{"formula": "B3NPAs", "sg": "Cm", "xc": "GFN1-xTB (tight binding)", "incompressibility [GPa]": 207}
{"formula": "tetragonal Pt6GaBi", "sg": "P4/mmm, tetragonal", "xc": "LDA", "average DOS within approximately ±0.2 eV of the Fermi level [states/eV per atom]": 0.489}
{"formula": "TiPtS4", "sg": "P2/m", "case": "on the lattice of ZrPtS4", "xc": "GGA-PBE", "remark": "doubtful: the gap is so narrow that the bands may be inverted", "average electron effective mass [m0]": 1.38}
{"formula": "orthorhombic NaBiS2 (sodium bismuth sulfide)", "sg": "Fdd2, orthorhombic", "xc": "r2SCAN+D3(BJ)", "remark": "doubtful: it includes the strain energy of another functional's geometry", "relative total energy (P4/mmm phase taken as zero) [meV/atom]": -67.73}
{"formula": "CdZnW2O8", "sg": "P2", "case": "+1.6% biaxial strain in the (100) plane, other dimensions held", "xc": "PBE0", "computed minimum direct energy gap [eV]": 5.043}
{"formula": "monoclinic ZnAl2P2I2", "sg": "C2, monoclinic", "case": "-2% biaxial strain in the (001) plane", "xc": "MACE-MPA-0 (machine-learned potential)", "mean atomic volume [Å³/atom]": 29.1}
{"formula": "tetragonal Fe3Pt2Ni3", "sg": "P-4m2, tetragonal", "xc": "GGA-PBE", "net magnetization [μB per atom]": 1.42}
{"formula": "tetragonal MnNi3Al2", "sg": "I4/mmm, tetragonal", "case": "I4/mmm order with 67% unlike pairs", "xc": "GGA-PBEsol", "mean atomic volume [Å³/atom]": 11.7}
{"formula": "trigonal Au2PbSnO4", "sg": "P-3m1, trigonal", "case": "at 10 GPa", "xc": "r²SCAN", "average DOS within approximately ±0.2 eV of the Fermi level [states/eV per atom]": 0.314}
{"formula": "Cu3CrF6", "sg": "I4/mmm", "xc": "PBE+U", "net magnetization [μB per atom]": 0.00}
{"formula": "orthorhombic Mo3ReS8", "sg": "Pmm2, orthorhombic", "xc": "LDA", "average DOS within approximately ±0.4 eV of the Fermi level [states/eV per atom]": 0.242}
{"formula": "trigonal Ge3Si", "sg": "P-3m1, trigonal", "case": "+0.8% uniaxial strain along [0001]", "xc": "HSE06", "computed VBM–CBM gap [eV]": 0.77}
{"formula": "trigonal GeSi5", "sg": "P3m1, trigonal", "xc": "r²SCAN", "mean atomic volume [Å³/atom]": 20.5}
{"formula": "tetragonal Al2AsSb", "sg": "P-4m2, tetragonal", "case": "-1% uniaxial strain along [100]", "xc": "rVV10", "average electron effective mass [m0]": 0.13}
{"formula": "GaP (gallium phosphide)", "xc": "PET-MAD-S 1.6 (machine-learned potential)", "Vickers hardness predicted by an empirical model [GPa]": 7.415, "longitudinal acoustic velocity (polycrystalline average) [km/s]": 5.888, "aggregate shear-wave velocity VS [km/s]": 3.446, "θD from elastic constants [K]": 417.6, "expt.": "Knoop hardness 964 kgf/mm², or 9.45 GPa (zincblende), longitudinal speed of sound 6.3 km/s, transverse speed of sound 3.75 km/s, Debye temperature 456 K (zincblende)"}
{"formula": "xenotime-type lutetium phosphate", "case": "at 5 GPa", "xc": "GGA-PBEsol", "volumetric change [%]": -2.970}